Simulation summary

When the (110) surface of Ge5Te6 [C2/m] (17.5 Å film) is calculated with r2SCAN+rVV10+SOC (remark: doubtful: the cells may differ in a second way, such as a distortion that only some of them made, so their differences needn't come from the stated change), the work function is 4.92 eV.
We ran HISS on a (10-10)-oriented Ti₂InN surface [P6₃/mmc] (thickness t = 13.2 Å) and found that its work function is 3.66 eV.
We ran vdW-DF on the (101) surface of La5Cu4Zn [P4/mmm] (10.6 Å film) and found that its work function is 2.39 eV.
We ran DFT (LDA) on a (100)-oriented Sn₅As₄P surface [I4/mmm] (thickness t = 8.0 Å) and found that its work function is 5.06 eV.